When indium-site tungsten paired with a vacant gallium site in indium gallium zinc oxide (InGaZnO$_{4}$) [P2/m] (Ga and Zn ordered in rows, charge +1, spin 1/2, on the In site with 6 O at a mean 2.19 Å, about C1 symmetry, nucleus: O with 2 Ga at 1.90 to 1.91 Å and 1 Zn at 2.00 Å, 2.61 Å from the atom with the most spin) is calculated with r²SCAN on HSE06 geometries (remark: not fully relaxed), the ¹⁷O quadrupole coupling constant is 4.59 MHz and the integrated spin magnetization in the atom's Voronoi volume is 0.039 electrons.
When a tetragonal BaTiO$_{3}$(001) thin film (space group P4mm) with rhodium (001) top and bottom electrodes shorted together (16 cation planes thick, ending in TiO2 below and BaO above, fcc Rh strained to fit the film, abrupt single-domain model, polarized toward the top interface, reached by spontaneous reversal from the opposite polarity, planes counted from the interface that the polarization points away from) is calculated with r²SCAN+rVV10 (remark: not checked against measurements), the mean QTAIM charge of the cations in cation plane 1 is 2.14 e, the mean QTAIM charge of the cations in cation plane 2 is 1.57 e, the mean QTAIM charge of the cations in cation plane 3 is 2.28 e, the mean QTAIM charge of the cations in cation plane 4 is 1.56 e, the mean QTAIM charge of the cations in cation plane 5 is 2.28 e and the mean QTAIM charge of the cations in cation plane 6 is 1.56 e.
We ran RPBE on r²SCAN+rVV10 geometries on a tetragonal PbTiO$_{3}$(001) thin film (space group P4mm) with platinum (001) top and bottom electrodes shorted together (9 cation planes thick, ending in PbO, fcc Pt strained to fit the film, abrupt single-domain model) (remark: the same calculation in HSE06 missed its lab check; the film is so thin that its interfaces distort its middle) and found that its electron injection barrier at the electrode from which the polarization points away is 1.09 eV, its Schottky barrier for electrons Φ$_{Bn}$ (P toward the contact) is 0.82 eV, its hole injection barrier at the electrode from which the polarization points away is 0.67 eV and its hole Schottky barrier height with polarization pointing toward the interface is 0.93 eV.
When nitrogen-site oxygen paired with a vacant nitrogen site in wurtzite AlN [P6$_{3}$mc] (charge +1, spin 1/2, about Cs symmetry, nucleus: O with 4 Al at 1.90 to 1.99 Å, part of the defect, 1.99 Å from the atom with the most spin) is calculated with PBEsol on HSE06 geometries, the ¹⁷O isotropic hyperfine coupling constant is -112 MHz, the ¹⁷O anisotropic hfi parameter (A∥ − a)/2 is -7.34 MHz, the ¹⁷O quadrupole coupling constant is 0.71 MHz and the integrated spin magnetization in the atom's Voronoi volume is 0.071 electrons.
We ran RPBE ΔSCF on r²SCAN+rVV10 geometries on an O atom (bonded to C; one of 3 alike) of intact adsorbed W(CO)6 on bare Ru(0001) slab (θ = 0.99 nm⁻²) (remark: its lab check passed, but had no case like this; at best metastable, as a reacted form is lower; a charge-transfer final state, so the main line may lie higher) and found that its binding energy of the O 1s photoemission line (zero at the Fermi level, calibrated using one measured line) is 532.24 eV.
We ran rev-vdW-DF2 on single-layer WS$_{2}$ stacked on polar single-layer Al$_{2}$Se$_{3}$ with the α-In$_{2}$Se$_{3}$ structure (WS$_{2}$ (2×2) rotated 30° on the six-coordinate face of the polar monolayer (√3×√3), the latter strained to match and polarized away from the interface) (remark: not checked against measurements) and found that its vacuum-aligned VBM (upper-side vacuum) is -5.942 eV and its conduction band minimum relative to the top vacuum level is -4.979 eV.
We ran vdW-DF2 on H$_{2}$ adsorbed on the clean Ti(0001) surface (undissociated, 0.84 molecules/nm²) (remark: at best metastable, as a reacted form is lower in r2SCAN+rVV10) and found that its shortest bond from adsorbate H to surface Ti is 2.13 Å.
We ran transition-state theory on r²SCAN+rVV10 on MoCl5 adsorbed on a full inhibitor layer of ethanethiol (bound by EtSH → C2H5S* + ½ H2; 6.1 per nm²) on W(110) (clean surface) (in-plane cell area 1.48 nm², pressure of the gas 10 Pa) (remark: not checked against measurements; each molecule is taken to wait as the bound ion; the adsorbed precursor is ionized, so this holds only at about one per cell; with estimated vibrations) and found that its log10 θ$_{mol}$,eq (fractional, non-reactive) at 400 °C is 0.0.
When aluminum-site copper in α-Al$_{2}$O$_{3}$ (charge +1, spin 1/2, about C1 symmetry, nucleus: Cu with 6 O at 1.86 to 1.99 Å, part of the defect and with the most spin) is calculated with r²SCAN on HSE06 geometries (remark: transition-metal guests' couplings missed their lab check; the orbital term is left out, and may be large), the anisotropic part (A∥ − A$_{iso}$)/2 of the ⁶³Cu hyperfine interaction is -143 MHz.
We ran ωB97M-V//ωB97X-D3(BJ) on gaseous TaO⁺ (cation of: tantalum monoxide) and found that its GS spin multiplicity is 3.
We ran scalar-relativistic r²SCAN on an isolated pair of neutral Fe and Nb atoms (lowest electronic state found, the interaction energy over the bare nuclei's repulsion) (remark: not checked against measurements) and found that its screening function at an interatomic distance of 0.25 Å is 0.176, its screening function at an interatomic distance of 0.3 Å is 0.138, its screening function at an interatomic distance of 0.35 Å is 0.107, its screening function at an interatomic distance of 0.4 Å is 0.0855, its screening function at an interatomic distance of 0.45 Å is 0.0689 and its screening function at an interatomic distance of 0.5 Å is 0.0558.
We ran ωB97M-V//PBE0-D3(BJ) on the gas-phase reaction SnMe3(NHiPr) → SnMe3(NH2) + propene (remark: not checked against measurements) and found that its enthalpy change of the reaction at 298 K is 65.1 kJ/mol, its Gibbs free energy change of the reaction at 298 K and 1 bar is 10 kJ/mol, its Gibbs free energy change of the reaction at 500 K and 1 bar is -29 kJ/mol and its Gibbs free energy change of the reaction at 700 K and 1 bar is -69 kJ/mol.
We ran binary-encounter-Bethe (BEB) theory on Hartree-Fock orbitals with an ωB97M-V threshold on gaseous MnOBr2 (name: dibromooxomanganese) (remark: not checked against measurements; its ionization threshold is unsure; Hartree-Fock's electronic state may differ from DFT's) and found that its ⟨σ$_{ion}$ v⟩ for Maxwellian electrons at kT_e = 2 eV is 2.4e-16 m³/s, its ⟨σ$_{ion}$ v⟩ for Maxwellian electrons at kT_e = 3 eV is 2.3e-15 m³/s, its ⟨σ$_{ion}$ v⟩ for Maxwellian electrons at kT_e = 5 eV is 1.6e-14 m³/s and its ⟨σ$_{ion}$ v⟩ for Maxwellian electrons at kT_e = 10 eV is 8.2e-14 m³/s.
We ran PBEsol ΔSCF on HSE06 geometries on the mean line of the regular In atoms inside the amorphous InGa3Zn2O8 in a stack of amorphous Al2O3 on amorphous InGa3Zn2O8 (remark: one small model of the interface) and found that its In 3d binding-energy shift from gaseous InCl$_{3}$, with the solid referenced to the VBM of amorphous InGa$_{3}$Zn$_{2}$O$_{8}$ and the gas to the vacuum level is -10.08 eV.
When the In$_{2}$Se$_{3}$ monolayer (α-In$_{2}$Se$_{3}$ type) (at +4% biaxial strain, in a form with sixfold metals and the middle anion moved towards a lower metal, on the polar form's lattice) is calculated with LDA (remark: not checked against measurements), the energy relative to the polar form is 80.71 meV per 5-atom cell.
We ran PBE0-D3(BJ)//ωB97X-D3(BJ) on dissociative ionization of gas-phase OsO$_{2}$Cl by electron impact to give OsO$_{2}$⁺ + Cl + 2e⁻ (remark: not checked against measurements) and found that its 0 K thermochemical threshold energy is 14.09 eV.
When molybdenum phosphide (MoP$_{4}$) [C2/c] is calculated with rev-vdW-DF2 (remark: not checked against measurements), the Δ$_{f}$H at T = 298 K, harmonic, referenced to Mo(s) + black P is -0.360 eV/atom.
We ran r²SCAN+rVV10 on the reaction O-SiH2I* + NH2 → O-SiHI* + NH3 (hydrogen abstraction by a radical; following O-H* + SiH2I2 → O-SiH2I* + HI; the grafted Si is bonded to one O of the surface) on α-cristobalite SiO$_{2}$(101) slab with 4.9 single Si–OH groups per square nanometer of surface (1.63 nm² supercell) (remark: not checked against measurements) and found that its energy of reaction ΔE$_{r}$ (reactants and products both separated) is -0.89 eV, its ΔE$_{rxn}$ from separated reactants to products still adsorbed on the surface is -1.56 eV and its desorption energy E$_{des}$ of the gaseous product is 0.66 eV.
When an In atom (bonded to 6 O; 2.38 Å from the defect) at interstitial H (charge +1; as a hydroxyl; nearest metals In at 2.4 Å, In at 2.6 Å, In at 2.7 Å, In at 2.7 Å and Ga at 2.9 Å) in non-crystalline In-Ga oxide of metal composition In:Ga = 2:1 is calculated with HSE06 on r²SCAN geometries (remark: such values missed their lab check, which had only other elements; a learned potential made the glass; the sign means little, as η is near 1), the C_Q(¹¹⁵In) is -93 MHz.
We ran HSE06 (partly with r²SCAN force constants) + T-matrix and Boltzmann transport on Li on Si's site in β-Si3N4 [P63/m] (charge -3, no free-carrier scattering, averaged over directions) (remark: the same calculation in r2SCAN missed its lab check on dopants that give free carriers; the defect's scattering is probably a little low; this method makes the pure crystal's conductivity far too high; a defect's relative effect may be much too large) and found that its threshold defect concentration (10% decrease in lattice thermal conductivity κ$_{lat}$, 300 K) is 7.2e+18 cm^-3 and its threshold defect concentration (50% decrease in lattice thermal conductivity κ$_{lat}$, 300 K) is 1.1e+20 cm^-3.
We ran LAK on r²SCAN geometries on an O atom (bonded to 2 Ga and 1 Zn; 2.19 Å from the defect) at an O vacancy holding one H (charge -1; as H on metal; the missing O was bonded to 2 Ga and 2 Zn; nearest metals Ga at 1.1 Å, Ga at 1.7 Å, Zn at 2.5 Å, Ga at 3.2 Å and Zn at 3.4 Å) in non-crystalline Ga-Zn oxide of metal composition Ga:Zn = 2:1 (remark: such values missed their lab check; a learned potential made the glass; metals trap two of the electrons, and in HSE06 such forms are almost never as stable as charge +1; includes a lasting rearrangement of the glass) and found that its C_Q (e²qQ/h) of ¹⁷O is 4.69 MHz.
We ran transition-state theory on ωB97M-V//r²SCAN+rVV10 with a CCSD(T) cluster correction on the etch step (*Si)2SiF2 + HF(g) + NH3(g) → (*Si)SiF3 + *SiH + NH3(g) (HF breaking the Si-Si back bond, with NH3 as the proton's relay; once the site has reacted with 1 HF) on Si(100)-(2×1):H with one H on each dimer atom (1.18 nm² surface cell) (remark: r2SCAN+rVV10 missed its lab check on barriers) and found that its base-10 logarithm of the forward rate constant in s⁻¹ at 25 °C, with the adsorbed state as the initial state is 1.3, its base-10 logarithm of the forward rate constant in s⁻¹ at 250 °C, with the adsorbed state as the initial state is 5.8 and its base-10 logarithm of the forward rate constant in s⁻¹ at 600 °C, with the adsorbed state as the initial state is 8.2.
We ran DD-PBE0 on interstitial F in amorphous Ga-Zn-O with an Ga/Zn atomic ratio of 1/2 (site where it relaxes to a fluoride ion in the -1 charge state, d(F–Ga) = 1.95 Å, d(F–Zn) = 2.09, 2.41 Å, E$_{F}$ = E$_{C}$, μ_F = ½E(F$_{2}$)) (remark: a learned potential made the glass; not checked against measurements; one site in one model) and found that its formation energy of the defect in the -1 charge state is -4.31 eV.
When CH$_{2}$CCH(ads) → CHCCH(ads) + H(ads) on the Mo(110) surface is calculated with r²SCAN+rVV10//rev-vdW-DF2 (remark: not checked against measurements), the ΔE$_{rxn}$ (species adsorbed separately) is -0.42 eV.